Computed values

| compound | space group | system | functional | result |
|---|---|---|---|---|
| diamond cubic Si | Fd-3m | Ge on Si's site next to interstitial C | HSE06 | binding energy E_b (energy cost of separating the pair) for Ge(Si)^{×} + C(i)^{•} → (Ge(Si)–C(i))^{•} 0.08 eV; binding energy E_b (energy cost of separating the pair) for Ge(Si)^{×} + C(i)^{×} → (Ge(Si)–C(i))^{×} 0.08 eV; binding energy E_b (energy cost of separating the pair) for Ge(Si)^{×} + C(i)′ → (Ge(Si)–C(i))′ 0.08 eV |
| Pr5Si2O17Se3F | P-1, #2 | Cl substituting for O, 2i Wyckoff site with reduced coordinates (0.36, 0.67, 0.09) | r2SCAN with HSE06 band edges | N_unpaired (q = +1) 0.00; N_unpaired (q = 0) 1; N_unpaired (q = -1) 0.00 |